low-density a-InGaZnO$_{4}$ model with ρ = 4.75 g·cm⁻³, O atom (bonded to 2 Ga and 1 Zn; 2.68 Å from the defect) at interstitial H (charge +1; as a hydroxyl; nearest metals Zn at 2.5 Å, Ga at 2.6 Å, Zn at 2.6 Å, In at 2.6 Å and In at 2.8 Å) | r²SCAN (remark: not checked against measurements; a learned potential made the glass; without the cell's charged background, about 0.2 eV higher per unit of positive charge; with the core hole its sign may differ) | initial-state O 1s binding-energy shift (relative to its element's mean in the defect-free film) 0.44 eV | initial-state O 1s binding-energy shift (relative to the same atom without the defect) 0.27 eV